[DFT-r2SCAN] Ta6AgAu3 (Amm2): B_0 = 202 GPa
[PET-MAD-S 1.6 (machine-learned potential)] Ga4InAsSb4 (Cm): B_0 = 49 GPa
[DFT-r2SCAN] In8As3Sb5 (P-1): B_0 = 57 GPa
[DFT-HSE06] Rh2As2TeSe (P2_1): B_0 = 142 GPa
[MACE-MPA-0 (machine-learned potential)] Ni2RuW (P4/mmm): B_0 = 259 GPa
[DFT-r2SCAN] ReRbKBr6 (F-43m) (remark: not the ground state): B_0 = 15 GPa
[DFT-PBEsol] BeCsF3 (P2_12_12_1): B_0 = 16 GPa
[DFT (LDA)] TiSbSe4 (C2/m): B_0 = 44 GPa
[DFT-PBEsol] Ni2Fe3 (Pmna): B_0 = 194 GPa; vs measured: Fe0.60Ni0.40 (alloy, Fm-3m): bulk modulus 129 GPa (paramagnetic-state modulus)
[GFN1-xTB (tight binding)] Co3Si7 (Im-3m): B_0 = 149 GPa
[PET-OMat-S (machine-learned potential)] Cu3Ag5Co4 (P3m1): B_0 = 124 GPa
[PET-MAD-S 1.6 (machine-learned potential)] SnRbTe2S (P-1): B_0 = 12 GPa
[DFT-PBEsol] Ti4VAl (Amm2): B_0 = 127 GPa
[DFT-r2SCAN] K2TeBr4 (I4/mmm): B_0 = 12 GPa
[MACE-MPA-0 (machine-learned potential)] PtNiSi (P4/nmm): B_0 = 201 GPa
[HISS] SnAgFrCl4F2 (C2): B_0 = 9 GPa